DFT results

Calculations on the reaction CCHCHC* → CHCHC* + C* on Al-terminated γ-TiAl(110) with RPBE//rev-vdW-DF2 (remark: not checked against measurements) yield a reaction energy for separately adsorbed reactants and products of 0.65 eV.

With PBEsol on HSE06 geometries, we obtain for Na on Ga's site in wurtzite GaN in P63mc (charge 0, spin 1, about Cs symmetry, nucleus: Ga with 4 N at 1.93 to 1.94 Å, 1.94 Å from the atom with the most spin, mean of 2 alike, the higher in isotropic coupling's size of 2 such) (remark: the isotropic part lacks core polarization) a Fermi contact term for ⁶⁹Ga of -37.2 MHz and a Ga-69 dipolar hyperfine constant A_dip (A∥ = A_iso + 2A_dip) of 1.03 MHz.

With PBEsol on r²SCAN geometries, we obtain for Ru_Cu at the (111) CTB in Cu in Fm-3m, #225 (remark: not checked against measurements) an E_seg at the site nearest the fault plane, negative for binding of 0.028 eV and a segregation energy at the lowest-energy site near the fault (negative = bound) of -0.012 eV.

With r²SCAN-D4/SMD//B3LYP-D4, we obtain for the wet-etch step in which aqueous H3O⁺ breaks the Si-Br bond of SiH(SiH3)2-Br (a model cluster for silicon previously etched with a halogen) by acid hydrolysis (plus 3 explicit H2O, etchant conc. 1 M, proceeding associatively) (remark: this method missed its lab check; probably too high, as the hydronium must stay beside the bond) a largest free energy barrier at 25 °C measured from the reactants or any preceding minimum of 55.9 kJ/mol and a log10(k_Eyring/s⁻¹) per bond at 25 °C with 1 mol/L etchant of 3.0.

Calculations on an O atom (bonded to 2 In and 2 Zn; 3.36 Å from the defect) at interstitial H (charge +1; as a hydroxyl; nearest metals Ga at 2.5 Å, Zn at 2.6 Å, In at 2.8 Å, In at 2.8 Å and In at 3.0 Å) in amorphous oxide with a metal composition of In:Ga:Zn = 2:2:1 with r2SCAN (remark: not checked against measurements; a learned potential made the glass; without the cell's charged background, about 0.2 eV higher per unit of positive charge; with the core hole its sign may differ) yield an initial-state oxygen 1s core-electron binding energy minus its mean value in the film without defects of -0.51 eV and an initial-state O 1s core-level shift (CLS) from the same atom's binding energy in the pristine structure of 0.00 eV.

Calculations on the splitting of surface-bound AlH(CH3)2 into surface-bound Al(CH3)2 and H on the Al/Ni-terminated (110) face of NiAl already carrying 8.5 CO adsorbates per square nanometer (simulation cell of 0.94 nm² in the surface plane) with r²SCAN+rVV10//rev-vdW-DF2 (remark: the same calculation in rev-vdW-DF2 missed its lab check on clean surfaces' barriers; it binds differently on the clean surface) yield an ETS(covered) − ETS(clean), both relative to the gas phase of 1.24 eV.

With binary-encounter-Bethe (BEB) theory on Hartree-Fock orbitals with an ωB97M-V threshold, we obtain for gaseous CoMe(CO)4 (name: tetracarbonyl(methyl)cobalt) (remark: not checked against measurements; its ionization threshold is unsure; Hartree-Fock's electronic state may differ from DFT's) a total electron impact ionisation cross-section at 70 eV of 14.9 Å², a total electron impact ionisation cross-section at 100 eV of 15.5 Å², a total electron impact ionisation cross-section at 200 eV of 13.8 Å², a total electron impact ionisation cross-section at 500 eV of 8.93 Å² and a total electron impact ionisation cross-section at 1000 eV of 5.65 Å².

With ωB97M-V//PBE0-D3(BJ), we obtain for the gas-phase reaction Sn(OiPr)4 → Sn(OH)(OiPr)3 + propene (remark: not checked against measurements) a ΔH‡ (298 K), one step of 246.5 kJ/mol, a ΔG‡ (298 K, 1 bar), one step of 240 kJ/mol, a ΔG‡ (500 K, 1 bar), one step of 236 kJ/mol and a ΔG‡ (700 K, 1 bar), one step of 231 kJ/mol.